First-principles data

TiScO3 [Cc, #9]; r2SCAN+U; mass per unit volume: 4.16 g/cm^3; formation energy with respect to competing phases: 23 meV per atom
orthorhombic VCaO3; r2SCAN+U; mass per unit volume: 4.28 g/cm^3; formation energy with respect to competing phases: -6 meV per atom [expt.: density 4.291 g/cm³ (perovskite type, X-ray cell volume)]
LiRuO3 [R3c]; DFT (r2SCAN); mass per unit volume: 5.39 g/cm^3; cohesive energy per atom: 4.75 eV/atom
CrLi2N2 [Pna2_1, #33]; DFT (r2SCAN); mass per unit volume: 3.16 g/cm^3; cohesive energy per atom: 3.93 eV/atom; Fermi-level density of states: 0.09 per eV per atom